When half-Heusler NbIrGe (space group F-43m) is calculated with mBJ, the me* is 0.24 mₑ.
We ran HISS on KRb3Li2Bi2 (space group Pm, No. 6) and found that its me* is 0.15 mₑ.
We ran r²SCAN on Na4CaSb2 (space group R-3m, No. 166) and found that its me* is 0.13 mₑ.
We ran PBEsol+D3(BJ) on Ag2HgSiS2Se2 (space group C2, No. 5) (remark: doubtful: the gap is so narrow that the bands may be inverted) and found that its me* is 0.12 mₑ.
We ran r2SCAN+D3(BJ) on K4SiGeAs4 (space group I222, No. 23) and found that its me* is 1.14 mₑ.
When Cs2HfCl4Br2 (space group C2/m, No. 12) is calculated with vdW-DF3-opt1 (remark: doubtful), the me* is 1.86 mₑ.
When SrScAgTe3 (space group Cmcm, No. 63) is calculated with r²SCAN, the me* is 0.68 mₑ.
When NaGaSe2 (space group P-3m1, No. 164) is calculated with PBEsol+SOC, the me* is 0.37 mₑ.
When TaRuAs (space group F-43m, No. 216) is calculated with GGA-PBEsol (remark: doubtful), the me* is 0.25 mₑ.
When Ge2SSe3 (space group C2, No. 5) is calculated with r2SCAN+D3(BJ)-ATM, the me* is 0.65 mₑ.
When Sr2YSbO6 (space group C2/m, No. 12) is calculated with TASK, the me* is 0.55 mₑ.
We ran r2SCAN+rVV10 on Pb2AlNbO6 (space group P4/mmm, No. 123) (remark: doubtful) and found that its me* is 0.44 mₑ.